Computed values

compound, symmetry, system, functional, remark, result
CaRuSn(100), P4/nmm, 11.3 Å film, HISS, -, theoretical energy gap 0.00 eV
CrIrAl2(110), Fm-3m, 8.5 Å film, DFT (LDA), -, net magnetization 0.81 μ_B/atom
Y6GaSn2(10-10), P-62m, 7.1 Å film, hybrid DFT (HSE06), doubtful: it includes the strain energy of another functional's geometry, surface energy 1.07 J/m2
Ba2La4As3N2(101), I4/mmm, 9.5 Å film, DFT (PBEsol), -, surface energy 0.70 J/m2
Hf2ZrS4Se2, -, "vanadium-for-Zr substitution in a sheet, 1 in 4", hybrid DFT (HSE06), -, net spin magnetisation per cell 1 μB; largest single-site spin moment (m_max) 1.088 μB
Sb2Se, P-3m1, "neutral Se interstitial, 36-atom cell", r2SCAN0, -, theoretical largest energy gap near the Fermi level 0.278 eV; theoretical highest occupied to lowest unoccupied eigenvalue gap 0.278 eV
Ta2Te2Se, C2/m, "2D sheet, 2 layers", r2SCAN+D3(BJ), -, electron work function 4.86 eV
WPtNi2(100), I-4m2, 3.6 Å film, DFT (r2SCAN), -, electron work function 5.14 eV
Mo2RhPt, P4/mmm, "neutral Mo vacancy, 32-atom cell", DFT (r2SCAN), -, average outward displacement of the defect's nearest neighbors -0.006 Å; maximum atomic displacement in the host lattice 0.050 Å
BaCuCrAs2(100), I-4m2, 6.1 Å film, DFT (PBEsol), "doubtful: the cells may differ in a second way, such as a distortion that only some of them made, so their differences needn't come from the stated change", electron work function 3.32 eV
CaZn2P2, P-3m1, "Te_{P}, 1 in 12", DFT (LDA), doubtful: it includes the strain energy of another functional's geometry, substitutional energy 1.04 eV
CaFAt, -, "Lu_{Ca} in a sheet, 1 in 8", DFT (r2SCAN), -, net spin magnetisation per cell 1 μB; largest single-site spin moment (m_max) 0.275 μB
Mg8Pd2Ag4SnSi, C2/m, -, PET-OMAD-S (machine-learned potential), -, atomic volume 17.7 Å³ per atom
Zr4Ag3(100), I4/mmm, 6.7 Å film, PET-MAD-S 1.6 (machine-learned potential), -, surface energy 1.81 J/m2
MnPd4, I4/m, "(001) surface, 7.8 Å film", hybrid DFT (HSE06), not the ground state, theoretical energy gap 0.00 eV
Rb2NbCl6, Fm-3m, -, DFT (PBEsol), -, "near-Fermi-level density of states (DOS, window half-width ≈ 0.4 eV) 0.769 states/eV per atom"
MgTi2Mo, P4/mmm, -, PET-OMAD-S (machine-learned potential), -, atomic volume 17.2 Å³ per atom
BaGaP2O8, C2/m, -, hybrid DFT (HSE06), "doubtful: the average over energy may be far from the value at the Fermi level itself, and can even change the other way", "near-Fermi-level density of states (DOS, window half-width ≈ 0.4 eV) 0.428 states/eV per atom"
CdAlBiTe, R3m, "Br_{Te}, 1 in 7", AM05, -, theoretical highest occupied to lowest unoccupied eigenvalue gap 0.000 eV
TiS3, P21/m, "Bi substituting for S (site 2 of 3), 1 in 24", SCAN, -, net spin magnetisation per cell 1.083 μB; largest single-site spin moment (m_max) 0.254 μB
Hf4VC5, R-3m, "neutral Vac_{C} (site 1 of 3), 30-atom cell", DFT (PBEsol), -, "near-Fermi-level density of states (DOS, window half-width ≈ 0.4 eV) 0.238 states/eV per atom"
Ba2SrCl6, Immm, "La_{Sr}, 1 in 4", DFT (PBEsol), -, a 5.036 Å; b lattice parameter 7.109 Å; lattice parameter c 15.10 Å; average bond length at the dopant site (8 nearest neighbors) 3.001 Å; volume change per atom -0.281 %
In4PSb3, R3m, -, PET-OMAD-S (machine-learned potential), -, heat of formation -0.07 eV atom⁻¹
Zr4NiCu, I422, -, DFT (r2SCAN), -, "near-Fermi-level density of states (DOS, window half-width ≈ 0.4 eV) 1.099 states/eV per atom"